{"compound": "non-crystalline HfO2 layer over a non-crystalline In3GaZn2O8 underlayer", "system": "O atom (bonded to 3 Hf at 2.06 to 2.18 Å; 2.5 Å from the defect's centre; 0.8 Å into the amorphous HfO2 from the interface) at N on O's site with added H (charge 0; 0.9 Å into the amorphous In3GaZn2O8 from the interface) in a stack", "method": "HSE06 hybrid DFT", "remark": "one small model of the interface", "intrinsic-atomic-orbital (IAO) charge of O (ground state) [e]": -0.78}
{"compound": "Al2O3 on In0.5Ga0.5As(001) (cation-term.)", "system": "O atom (bonded to 3 Al at 1.79 to 1.89 Å; 2.8 Å from the defect's centre; 2.6 Å into the amorphous Al2O3 from the interface) at an O vacancy (charge 0; 0.8 Å into the amorphous Al2O3 from the interface) in a stack", "method": "HSE06 hybrid DFT", "remark": "one small model of the interface; the alloy is an ordered stand-in; atoms move off their sites", "intrinsic-atomic-orbital (IAO) charge of O (ground state) [e]": -0.88}
{"compound": "La-doped HfO2/SiO2/Si(001)", "system": "O atom (bonded to 2 Si at 1.66 to 1.67 Å and 1 La at 2.71 Å; 2.5 Å from the defect's centre; at the SiO2/HfO2 interface nearest the channel's upper face) at an O vacancy with added F (charge +1; at the SiO2/HfO2 interface nearest the channel's upper face) in a stack", "method": "HSE06 hybrid DFT", "remark": "one small model of the interface", "intrinsic-atomic-orbital (IAO) charge of O (ground state) [e]": -0.88}
{"compound": "SiO2/Si(001)", "system": "O atom (bonded to 2 Si at 1.60 to 1.66 Å with an angle of 136°; 3.4 Å from the defect's centre; 0.6 Å into the Si from the interface) at a Si dangling bond (backed by three Si, a model of the Pb1 centre) with As in place of the Si (charge 0; 0.5 Å into the Si from the interface) in a stack", "method": "HSE06 hybrid DFT", "remark": "one small model of the interface", "intrinsic-atomic-orbital (IAO) charge of O (ground state) [e]": -0.90}
{"compound": "4H-SiC/SiO2 heterostructure formed on the polar faces", "system": "O atom (bonded to 2 Si at 1.63 to 1.66 Å with an angle of 164°; 3.5 Å from the defect's centre; 1.0 Å into the amorphous SiO2 from the interface at the Si face (0001) of 4H-SiC) at an O vacancy with added F (charge 0; spin moment 1 μB; 1.0 Å into the amorphous SiO2 from the interface at the Si face (0001) of 4H-SiC) in a stack", "method": "HSE06 hybrid DFT", "remark": "one small model of the interface", "intrinsic-atomic-orbital (IAO) charge of O (ground state) [e]": -0.90}